Ir (iridium) (Fm$\bar{3}$m), shear plane (110), shear direction [001], remaining stresses zero by DFT (PBEsol) (remark: not checked against measurements; in r2SCAN an instability sets in before the peak) → engineering shear strain γ$_m$ corresponding to the stress maximum 24.5 %